ωB97M-V//ωB97X-D3(BJ) predicts that gaseous CuBr (name: copper monobromide) has a Cu 4s contribution to the orbital occupied by the extra electron at the optimized anion geometry of 72 %, a Br 4p contribution to the orbital occupied by the extra electron at the optimized anion geometry of 12 %, a proportion of the additional electron's orbital in the relaxed negative ion not described by the free atoms' occupied shells of 12 % and a r<sub>rms</sub> of the extra electron's orbital in the relaxed anion of 2.3 Å.
ωB97M-V//ωB97X-D3(BJ) predicts that gaseous CuCl (name: copper monochloride) has a Cu 4s contribution to the orbital occupied by the extra electron at the optimized anion geometry of 72 %, a Cl 3p contribution to the orbital occupied by the extra electron at the optimized anion geometry of 9 %, a proportion of the additional electron's orbital in the relaxed negative ion not described by the free atoms' occupied shells of 14 % and a r<sub>rms</sub> of the extra electron's orbital in the relaxed anion of 2.2 Å.
ωB97M-V//ωB97X-D3(BJ) gives gaseous Cu(thd) (name: (2,2,6,6-tetramethyl-3,5-heptanedionato)copper) a Cu 4s contribution to the orbital occupied by the extra electron at the optimized anion geometry of 78 %, a proportion of the additional electron's orbital in the relaxed negative ion not described by the free atoms' occupied shells of 14 % and a r<sub>rms</sub> of the extra electron's orbital in the relaxed anion of 2.3 Å.